{"compound": "palladium", "system": "(111)-oriented surface, 9.1 Å thick film", "method": "MEAM (force field)", "surface energy per unit area [J/m^2]": 1.4, "experiment": "Pd (fcc, Fm-3m): mean surface energy 2.1 J/m²"}
{"compound": "monoclinic CoPtNiAl3", "space_group": "C2/m", "system": "(110)-oriented surface, 14.6 Å thick film", "method": "DFT-PBE", "surface energy per unit area [J/m^2]": 1.6}
{"compound": "orthorhombic Fe2Co", "space_group": "Fmmm", "system": "(010)-oriented surface, 7.9 Å thick film", "method": "MEAM (force field)", "surface energy per unit area [J/m^2]": 2.3}
{"compound": "epsilon-Ag3Sn", "space_group": "Pmmn", "system": "(100)-oriented surface, 4.8 Å thick film", "method": "DFT (LDA)", "remark": "doubtful: it includes the strain energy of another functional's geometry", "surface energy per unit area [J/m^2]": 0.9}
{"compound": "akimotoite (magnesium metasilicate)", "space_group": "R-3", "system": "(0001)-oriented surface, 9.2 Å thick film", "method": "DFT-PBE", "surface energy per unit area [J/m^2]": 1.0}
{"compound": "B2NAs", "space_group": "C2/m", "system": "(010) surface, 5.3 Å film", "method": "DFT-PBEsol", "surface energy per unit area [J/m^2]": 1.0}
{"compound": "orthorhombic MgZr2O5", "space_group": "Cmcm", "system": "(001)-oriented surface, 10.4 Å thick film", "method": "PW91", "remark": "doubtful: it includes the strain energy of another functional's geometry", "surface energy per unit area [J/m^2]": 1.4}
{"compound": "wurtzite ZnTe", "space_group": "P63mc", "system": "(11-20) surface, 6.5 Å film", "method": "DFT-PBEsol", "remark": "doubtful: it includes the strain energy of another functional's geometry", "surface energy per unit area [J/m^2]": 0.3, "experiment": "ZnTe (F-43m): surface energy 0.56 J/m² ((110) face, fracture energy, fracture experiments)"}
{"compound": "trigonal ordered In0.5Al0.5N", "space_group": "P3m1", "system": "(11-20)-oriented surface, 5.0 Å thick film", "method": "PBE+D4", "remark": "doubtful: it includes the strain energy of another functional's geometry", "surface energy per unit area [J/m^2]": 1.8}
{"compound": "tetragonal AuIn", "space_group": "P4/mmm", "system": "(110)-oriented surface, 13.4 Å thick film", "method": "PET-OMAD-S (machine-learned potential)", "surface energy per unit area [J/m^2]": 0.5}
{"compound": "Hf2TiN3", "space_group": "Immm", "system": "(001) surface, 18.9 Å film", "method": "PET-MAD-S 1.6 (machine-learned potential)", "surface energy per unit area [J/m^2]": 3.0}
{"compound": "cubic ZrPtGe", "space_group": "F-43m", "system": "(110)-oriented surface, 8.7 Å thick film", "method": "DFT (r2SCAN)", "remark": "doubtful: it includes the strain energy of another functional's geometry", "surface energy per unit area [J/m^2]": 2.1}
{"compound": "cubic lanthanum hexaboride", "space_group": "Pm-3m", "system": "(110)-oriented surface, 5.8 Å thick film", "method": "AM05", "remark": "doubtful: it includes the strain energy of another functional's geometry", "surface energy per unit area [J/m^2]": 3.2}
{"compound": "rhombohedral ordered In0.4Al0.6P0.4As0.6", "space_group": "R3m", "system": "(11-20)-oriented surface, 8.1 Å thick film", "method": "DFT-PBE", "remark": "doubtful: it includes the strain energy of another functional's geometry", "surface energy per unit area [J/m^2]": 0.6}
{"compound": "trigonal MnCu2", "space_group": "P-3m1", "system": "(0001)-oriented surface, 6.2 Å thick film", "method": "MACE-MPA-0 (machine-learned potential)", "surface energy per unit area [J/m^2]": 1.4}
{"compound": "tetragonal yttrium oxychloride", "system": "(100)-oriented surface, 9.8 Å thick film", "method": "DFT-PBE", "surface energy per unit area [J/m^2]": 0.7}
{"compound": "Ni2B", "space_group": "I4/mcm", "system": "(100) surface, 9.9 Å film", "method": "DFT (LDA)", "remark": "doubtful: it includes the strain energy of another functional's geometry", "surface energy per unit area [J/m^2]": 3.3}
{"compound": "tetragonal hafnium silicate", "space_group": "I41/amd", "system": "(110)-oriented surface, 11.6 Å thick film", "method": "PW91", "remark": "doubtful: it includes the strain energy of another functional's geometry", "surface energy per unit area [J/m^2]": 1.2}
{"compound": "AuCu3-type LaPd3", "system": "(111)-oriented surface, 9.6 Å thick film", "method": "DFT (r2SCAN)", "remark": "doubtful: it includes the strain energy of another functional's geometry", "surface energy per unit area [J/m^2]": 1.2}
{"compound": "trigonal Al3NP2", "space_group": "P3m1", "system": "(11-20)-oriented surface, 7.2 Å thick film", "method": "MACE-MPA-0+D3(BJ) (machine-learned potential)", "surface energy per unit area [J/m^2]": 0.8}
{"compound": "α-nickel(II) sulfide", "space_group": "P63/mmc", "system": "(11-20)-oriented surface, 3.4 Å thick film", "method": "DFT (r2SCAN)", "remark": "doubtful: it includes the strain energy of another functional's geometry", "surface energy per unit area [J/m^2]": 0.2}
{"compound": "Ta2O5", "space_group": "Cmmm", "system": "(010) surface, 13.1 Å film", "method": "RPBE", "surface energy per unit area [J/m^2]": 0.5}
{"compound": "Ti3Cr2N5", "space_group": "C2/m", "system": "(100) surface, 4.3 Å film", "method": "PET-OMat-S (machine-learned potential)", "surface energy per unit area [J/m^2]": 2.3}
{"compound": "trigonal CSi2", "space_group": "P3m1", "system": "(11-20)-oriented surface, 6.4 Å thick film", "method": "DFT (LDA)", "remark": "doubtful: it includes the strain energy of another functional's geometry", "surface energy per unit area [J/m^2]": 1.7}